Computed values

rhombohedral ordered GaP0.8Sb0.2 (space group R3m), P-site Si (Si_P) (site 2 of 4), 1 in 16; PBEsol (remark: doubtful: the moment doesn't fit the electron count, so bands are partly filled on this k-mesh); M_tot per cell: 0.552 Bohr magnetons; largest single-site spin moment (m_max): 0.049 Bohr magnetons
orthorhombic SnPb4Te5 (space group Immm), neutral Cu at an interstitial site (Cu_i), 30-atom cell, from the pure elements; r2SCAN; defect formation enthalpy ΔHf: 1.42 eV
monoclinic AgAuPt7Pd2 (space group Cm); PET-OMat-S (machine-learned potential); incompressibility: 199 GPa
ScAuOSe (space group P21), neutral Se-on-Au antisite (6-fold site), 32-atom cell, from the pure elements; HSE06 (remark: doubtful: it includes the strain energy of another functional's geometry); defect formation enthalpy ΔHf: 0.50 eV